First-principles data

## wurtzite AlN in P63mc, Sc on Al's site next to a vacancy of N, charge +3, atom: Al with 4 N at 1.82 to 2.14 Å and 3 Al at 2.61 to 2.62 Å, 2.7 Å from the defect
r2SCAN ΔSCF results
remark: such values missed their lab check, which had only other elements
Al 2p core-level binding energy shift from the defect-free crystal: 1.73 eV
initial-state Al 2p binding-energy shift with respect to the pristine crystal: 1.75 eV
screening contribution to the Al 2p binding-energy shift with respect to the pristine crystal: -0.02 eV